{"compound": "PdNb2S3Se3", "space_group": "Cm", "system": "+1.6% uniaxial strain along [010]", "method": "PBE+D3(BJ)", "distance from selenium to the furthest atom in its first coordination sphere [Å]": 2.730, "average strain perpendicular to the loading direction [%]": -0.275}
{"compound": "VTa3Se10", "space_group": "Amm2", "system": "pressurized to 1.5 GPa", "method": "r2SCAN meta-GGA", "distance from selenium to the furthest atom in its first coordination sphere [Å]": 2.597, "relative volume variation [%]": -4.494}